{"formula": "aqueous cleavage of the Sc-O bond of Sc(OH)2(H2O)-OSi(OH)3 (a cluster model of a silicate of Sc) by water", "case": "3 further explicit waters, in pure water, hydrolysis", "xc": "ωB97M-V/SMD//B3LYP-D4", "remark": "this method missed its lab check; includes the metal's uptake of water; the metal may hold too few waters; forms with a further bridge, which can be much lower, were left out", "ΔG of the reactant complex vs. separated reactants (25 °C) [kJ mol⁻¹]": -51.5, "transition-state Gibbs energy with respect to the separated reactants (Sc–O scission, 25 °C) [kJ mol⁻¹]": 3.5, "G(product complex) − G(separated reactants) at 25 °C [kJ mol⁻¹]": -31.8}
{"formula": "InGaZnO4 quenched into the amorphous state at 3 K ps⁻¹", "case": "O atom (bonded to 2 Ga and 2 Zn; 3.10 Å from the defect) at an O vacancy (charge 0; the missing O was bonded to 2 In and 1 Ga; nearest metals In at 1.4 Å, In at 2.3 Å, Ga at 2.4 Å, In at 3.1 Å and Zn at 3.2 Å)", "xc": "HSE06 on r2SCAN geometries", "remark": "such values missed their lab check; a learned potential made the glass", "¹⁷O quadrupole coupling constant (C_Q) [MHz]": 2.67}
{"formula": "clean Ir(111)", "case": "gain peak (mostly the C-H stretch of CH bonded to two C and Ru) in the infrared difference spectrum (after less before, reacting groups only, field normal to the surface, 20 cm-1 line width) of the step RuCp2 → Ru(C5H5)* + C5H5*, 1.0 nm² cell", "xc": "r2SCAN+rVV10", "remark": "such values missed their lab check in r2SCAN+rVV10; the product may have lower forms", "harmonic vibrational frequency [cm^-1]": 3238}
{"formula": "bare β-Ga2O3(010)", "case": "surface Ga atom (bonded to 3 O, and to N of the adsorbate; 0.2 Å below the adsorbate-free surface's top heavy atom; one of 3 alike) beside intact adsorbed Hf(NMe2)4, coverage 0.73 per nm²", "xc": "r2SCAN+rVV10", "remark": "the surface is metastable, as it has a lower form; partly dissociated, with a bond stretched by over 18%; a bond of the surface opens", "smallest bonded Ga–O distance [Å]": 1.79, "d_max(Ga–O) [Å]": 1.94, "Ga–N(ads) bond length [Å]": 1.96}
{"formula": "hydroxylated (001) surface of anatase TiO2 with 4.7 terminal OH groups per nm²", "case": "N atom (in C11H24N3Zr; bonded to 2 C and Zr; N-C 1.44 to 1.45 Å, N-Zr 2.02 Å) of reacted ZrCp(NMe2)3 (turned into C11H24N3Zr (with H from the slab, on O)), coverage 0.78 per nm²", "xc": "HSE06 ΔSCF on r2SCAN+rVV10 geometries", "remark": "not checked against measurements; the real surface's full reconstruction is left out; other products may be lower", "N 1s core-level shift (CLS) vs. gas-phase CpZr(NMe2)3 N bonded to 2 C and Zr, mean of 3 alike atoms [eV]": 0.05}
{"formula": "rearranged form of amorphous SiO2 with F", "case": "one impact of a neutral 25 eV F atom, incident along the normal, on a line that passes 0.56 Å from F 1.4 Å below the top and 0.92 Å from Si 2.3 Å below the top, slab at 0 K", "xc": "r2SCAN molecular dynamics", "remark": "one trajectory, not a mean; a learned potential made the glass", "distance of closest approach between the projectile and any F atom [Å]": 1.19, "distance of closest approach between the projectile and any O atom [Å]": 1.91, "distance of closest approach between the projectile and any Si atom [Å]": 1.47, "max. recoil energy (target O atoms) [eV]": 11.85, "max. recoil energy (target Si atoms) [eV]": 1.31, "max. recoil energy (target F atoms) [eV]": 17.11}
{"formula": "cubic GaAs", "case": "Si_{Ga}-Vac_{As}, charge +1, spin 1/2, about Cs symmetry, nucleus: Ga with 4 As at 2.44 to 2.49 Å, 4.04 Å from the atom with the most spin, mean of 2 alike", "xc": "PBEsol on HSE06 geometries", "remark": "this charge is never the stable one", "spin-up minus spin-down electron count in the atom's Voronoi cell [electrons]": 0.027}
{"formula": "adsorbate-free AlAs(110)", "case": "reaction Si2H6(g) → SiH3* + SiH3* (dissociative adsorption; SiH3 goes to the Al atom and SiH3 to the As atom) at two bonded surface atoms (bare Al and bare As), 1.36 nm² cell", "xc": "r2SCAN+rVV10", "remark": "this method missed its lab check on barriers", "forward barrier from the adsorbed state [eV]": 1.37, "ΔE‡ relative to separated reactants [eV]": 0.59, "reverse barrier [eV]": 1.57, "effective barrier (largest climb from any state to a later one along the reaction path) [eV]": 1.37}
{"formula": "a shorted capacitor of polar (Pca21) HfO2 (001) between Ti-ended TiN(111) electrodes", "case": "8 cation planes thick, rock-salt TiN strained to fit the film, abrupt single-domain model, polarization counted from cubic fluorite, with 1 O removed for each outermost cation at its top interface, at the bottom electrode", "xc": "PBEsol on r2SCAN+rVV10 geometries", "remark": "the same calculation in r2SCAN+rVV10 missed its lab check; electrons in the film probably pin an interface's barrier; includes any change in the interface's bonding", "change in electron Schottky barrier height on polarization reversal (P away from minus toward the electrode) [eV]": -0.27}
{"formula": "monoclinic ZrO2", "sg": "P21/c", "case": "Hf on Zr's site next to Si on Zr's site, charge -1, spin 1/2, about C1 symmetry, nucleus: Hf with 7 O at 2.04 to 2.26 Å, part of the defect, 3.45 Å from the atom with the most spin", "xc": "r2SCAN on HSE06 geometries", "spin-up minus spin-down electron count in the atom's Voronoi cell [electrons]": 0.010}
{"formula": "wurtzite GaN", "case": "Ca_{Ga}-P_{N}, charge 0, C3v symmetry, local vibrational mode: the 2nd highest of 2, mainly a stretch of Ca-P, in a phonon gap", "xc": "HSE06 at r2SCAN's lattice", "remark": "its lab check passed, but had no case like this", "harmonic frequency [cm^-1]": 368}
{"formula": "aqueous cleavage of the B-O bond of BF2-OSi(OH)3 (a cluster model of borosilicate glass) by HO2⁻ (keeping its O-O bond)", "case": "3 further explicit waters, etchant at 1 mol/L, associative path", "xc": "ωB97M-V/SMD//B3LYP-D4", "remark": "this method missed its lab check; rough, as its top isn't a saddle", "electronic part (gas phase) of the Gibbs activation barrier at 25 °C [kJ mol⁻¹]": 110.4, "continuum solvation contribution to the Gibbs energy of activation at 25 °C [kJ mol⁻¹]": 13.0, "zero-point correction to the Gibbs free energy barrier at 25 °C [kJ mol⁻¹]": -9.5, "thermal enthalpy component of the free energy barrier at 25 °C [kJ mol⁻¹]": 1.3, "−TΔS contribution to ΔG‡ at 25 °C [kJ mol⁻¹]": -4.4}
{"formula": "HfO2 with the monoclinic P21/c structure and dual cation substitution by Mg (3.12%) and Ta (6.25%)", "case": "stress-free, one quasi-random Hf29Ta2MgO64 cell", "xc": "HSE06 on r2SCAN+rVV10 geometries", "remark": "not checked against measurements", "shift of the highest occupied level from its position in the polar Pca2_1 phase, using anion alignment [eV]": 0.02, "conduction-band offset relative to the polar Pca21 phase (anion-aligned) [eV]": -0.10}
{"formula": "1T-HfS2", "sg": "P-3m1", "case": "Re on Hf's site", "xc": "r2SCAN+rVV10 with HSE06 band edges", "remark": "a charge may not be stable", "ZPL energy for hole capture by the -1 charge state [eV]": 1.50, "Franck–Condon relaxation energy on hole trapping by the -1 charge state [eV]": 0.32, "mean phonon energy ħω for hole capture at q = -1 [meV]": 27, "lower bound on the HR factor for hole capture at charge -1": 11.8, "classical NMP hole-capture barrier (initial charge state -1) [eV]": 1.06, "FWHM at 300 K of the luminescence from hole capture by a centre of charge -1 [eV]": 0.32}
{"formula": "hydroxylated ZnO (wurtzite) (0001), 5.6 bridging OH/nm^2", "case": "reaction OH* + N2H4 → NHNH2* + H2O (surface group's replacement), 1.08 nm² cell", "xc": "r2SCAN+rVV10", "remark": "the polar slab has an unscreened field", "R(H-O) in the transition-state geometry, new bond [Å]": 1.27, "R(Zn-N) in the transition-state geometry, new bond [Å]": 2.08, "transition-state interatomic distance of the N–H bond broken in the reaction [Å]": 1.23, "TS bond length r(Zn–O), shortest of 3 bonds broken in the reaction [Å]": 1.95, "TS bond length r(Zn–O), longest of 3 bonds broken in the reaction [Å]": 3.88, "lower bound on the size of the imaginary frequency along the reaction coordinate at the TS [cm^-1]": 407}
{"formula": "O vacancy in the vicinity of the a-Al2O3/a-ZrO2 interface", "case": "0.0 Å into the amorphous Al2O3 from interface 1, at a site bonded to 2 Al + 1 Zr", "xc": "HISS", "remark": "one site in one model; shallow levels aren't counted; a lower structure may be missing", "q(EF = E_VBM), a-ZrO2 [e]": 2, "q at EF = E_CBM of amorphous ZrO2 [e]": 0.00}
{"formula": "In-Ga-Zn oxide (amorphous, 3:2:1 metal atomic ratio)", "case": "In atom (with a share of the trapped electrons; neighbours O at 2.13, 2.21, 2.41 and 2.52 Å; nearest metal In at 2.87 Å; 5.37 Å from the defect) at interstitial H (charge -1; as a hydroxyl; nearest metals Ga at 2.3 Å, Zn at 2.6 Å, In at 2.7 Å, Ga at 2.7 Å and Ga at 3.0 Å)", "xc": "LAK on r2SCAN geometries", "remark": "such values missed their lab check, which had only other elements; a learned potential made the glass; it may ionize in a larger cell; metals trap two of the electrons, and in HSE06 such forms are almost never as stable as charge +1; the sign means little, as η is near 1", "¹¹⁵In C_Q [MHz]": -245, "EFG asymmetry parameter η": 0.93}
{"formula": "Os2Al3", "sg": "I4/mmm, No. 139", "case": "freestanding 0.36-nm-thick (101)-oriented thin film, 6 atomic layers, both faces Al-terminated and cut 0.59 Å above the next Al layer", "xc": "r²SCAN", "remark": "not checked against measurements", "formation energy per atom relative to the bulk compound at 0 K (chemical potential of excess atoms taken from aluminum metal) [eV per atom]": 0.805, "nominal-area surface energy γ (0 K, excess atoms at the chemical potential of bulk Al metal) [J/m2]": 1.72}
{"formula": "initially clean NiAl(110) surface with Cl added to a coverage of 8.7 × 10¹⁴ cm⁻²", "case": "recoil ejection of Cl from the surface, kick along the outward normal to the Cl atom, which has 1 Cl-Ni and 2 Cl-Al bonds to the surface and is outermost, 0.92 nm² cell at 0 K", "xc": "r2SCAN molecular dynamics", "remark": "not checked against measurements; the fragment may still share charge with the slab where its flight was stopped", "outward kinetic energy of the emitted chlorine atom far from the surface, estimated for a recoil of 3.829 eV [eV]": 0.09}
{"formula": "Zr_Si in tetragonal MoSi2(110) (Mo/Si termination, site depth 4.5 Å)", "xc": "r2SCAN+rVV10 on rescaled rev-vdW-DF2 geometries", "remark": "the same calculation in rev-vdW-DF2 missed its lab check on pure metals", "substitution energy of Zr for Si relative to bulk Zr and bulk Si [eV]": 1.99}
{"formula": "hexagonal La2O3(0001) hydroxylated to 10.0 OH groups/nm²", "case": "O atom (in CHO2; bonded to C, and to La of the surface; accepting an H bond from O) of the adsorbed product of the step OH* + HCOOH → O2CH* + H2O, coverage 0.83 per nm²", "xc": "r2SCAN on r2SCAN+rVV10 geometries", "remark": "one of several forms of this termination; the surface is metastable, as it has a lower form; the product may have lower forms; a little less sure, as it converged slowly", "Bader charge of O with the core hole (hole charge included) [e]": -0.71, "Bader electrons gained by the adsorbate upon core-hole creation (overestimates the charge transfer)": 0.17}
{"formula": "bulk crystalline ZnF2", "sg": "P42/mnm", "case": "etch reaction ZnF2(s) + 2 PEt3(g) → ZnF2(PEt3)2(g)", "xc": "rev-vdW-DF2//r2SCAN+rVV10", "remark": "only r2SCAN+rVV10 has a lab check's verdict", "total reaction energy per atom removed [eV]": 0.15}
{"formula": "argutite (GeO2)", "case": "point defect W_{Ge}, charge +2, no free-carrier scattering, 1e20 defects/cm³, averaged over directions", "xc": "HSE06 (partly with r2SCAN force constants) + T-matrix and Boltzmann transport", "remark": "the same calculation in r2SCAN missed its lab check on dopants that give free carriers; the defect's scattering is probably a little low", "lattice thermal conductivity κL at 300 K for a boundary mean free path of 20 nm [W/(m K)]": 12.5, "lattice thermal conductivity κL at 300 K for a boundary mean free path of 100 nm [W/(m K)]": 20.0, "lattice thermal conductivity κL at 300 K for a boundary mean free path of 1000 nm [W/(m K)]": 28.3}
{"formula": "amorphous Al2O3 slab carrying 7.2 F atoms per nm² of surface", "case": "etch step *AlF2 + HF(g) → *AlF2-F + H (on 1 O) (HF splitting its H-F bond), at a site with one Al that starts bonded to F at 1.65, F at 1.72, O at 1.79 and O at 1.82 Å, 1.11 nm² cell", "xc": "RPBE//r2SCAN+rVV10", "remark": "not checked against measurements; a higher saddle may lie on the way; a lower path may exist; one patch of a glass that a learned potential made; one site of one small amorphous model; the surface is metastable, as it has a lower form", "forward barrier from the adsorbed state [eV]": 1.07, "E(TS) − E(separated reactants) [eV]": 0.45, "reverse barrier [eV]": 0.96}
{"formula": "Hf0.5Zr0.5O2 with the monoclinic P21/c structure and dual cation substitution by Ca (3.12%) and Ta (6.25%)", "case": "stress-free, one quasi-random Zr15Hf14Ta2CaO64 cell", "xc": "r2SCAN+rVV10", "remark": "not checked against measurements", "energy difference from the polar Pca2_1 phase, E − E(Pca2_1) [meV per formula unit]": -36.6}
{"formula": "MgO", "sg": "Fm-3m", "case": "Tc on Mg's site, net spin 2 μB at charge +3 and 3 μB at charge +2", "xc": "r²SCAN", "remark": "one charge would lose its carrier to a band; from an extrapolated curve; such barriers missed their lab check, and real ones can be far lower", "ΔEb for h⁺ capture (Marcus), initial charge state +2 [eV]": 0.47}
{"formula": "wz-GaN:Li,Hf with 2.08% Li and 4.17% Hf as percentages of all cation sites", "case": "stress-free, one quasi-random Ga45Hf2LiN48 cell", "xc": "r2SCAN+rVV10", "average bond length of Li [Å]": 2.026}
{"formula": "GaP:Te (F-43m, [Te] = 1.5×10²¹ cm⁻³, 6.25% of the P sublattice)", "case": "periodic array of neutral dopants, at the undoped r2SCAN lattice, no spin-orbit coupling", "xc": "TASK on r2SCAN geometries", "remark": "not checked against measurements", "energy shift of the top of the valence band on doping, with the cores of the host atoms lined up [eV]": -0.059, "band-unfolding weight of the VBM state [%]": 99, "proportion of the VBM wavefunction residing on Te [%]": 7.0, "CBM shift upon doping, with host-core alignment [eV]": -0.204, "band-unfolding weight of the CBM state [%]": 83, "fraction of the conduction band edge state on tellurium [%]": 4.5}
{"formula": "interstitial H in amorphous In-Ge oxide (In:Ge = 5:1)", "case": "charge -1, with H bonded to In at 1.82 Å, In at 1.98 Å, and 2.51 Å from the nearest O", "xc": "r²SCAN", "remark": "a learned potential made the glass; this method's wavenumbers just missed their lab check", "highest harmonic vibrational frequency of H [cm^-1]": 1586, "Bader charge on H [e]": -0.42}
{"formula": "the reaction SiH3N(CH3)2* → SiH2N(CH3)2* + H* on Si-terminated NiSi2(111) precovered with 7.8 CO per nm²", "case": "1.15 nm² cell", "xc": "harmonic transition-state theory on RPBE//rev-vdW-DF2", "remark": "the layer has a lower arrangement that the search missed; the layer is metastable; any barrier to entering the layer is left out; may be too fast, as any rise to the separated fragments isn't counted", "log10(sr) at 300 °C, with sr the reactive sticking coefficient without blocking by the layer": -19.1}
{"formula": "H2O adsorbed on Ru(0001) already carrying 5.9 C2H5 adsorbates per square nanometre", "case": "1.02 nm² cell", "xc": "optB88-vdW//rev-vdW-DF2", "remark": "the same calculation in rev-vdW-DF2 missed its lab check on clean surfaces; it binds differently on the clean surface", "adsorption energy relative to that on the clean surface (positive = destabilized) [eV]": 0.37}
{"formula": "In-Ga-Zn oxide (amorphous, 2:1:3 metal atomic ratio)", "case": "O vacancy with one H 3.0 Å away (charge 0; as H on metal; the missing O was bonded to 2 In and 2 Zn; the metals nearest to the vacant site are In at 1.8 Å, Zn at 2.1 Å, Zn at 2.1 Å, Zn at 2.5 Å and Zn at 3.4 Å)", "xc": "LAK on r2SCAN geometries", "remark": "not checked against measurements; a learned potential made the glass; the structure isn't a minimum in HSE06; this form is never the stable one in HSE06", "standard deviation of the full EPR spectrum due to In, Ga and H hyperfine splittings [mT]": 305.2, "standard deviation σ of the entire In, Ga and H hyperfine pattern in ESR after removing the nucleus with the largest contribution [mT]": 9.7, "normalized participation ratio of the spin density (~160-atom cell)": 0.054}